DFT results

Formula, Symmetry, System, Functional, Remark, Defect formation energy [eV]
monoclinic ordered In0.375Ga0.125Al0.5As, "Pm, No. 6", "neutral In antisite on the Al site (site 2 of 4), 32 atoms per supercell, pure elements as reference", DFT-HSE06, doubtful: it includes the strain energy of another functional's geometry, 0.57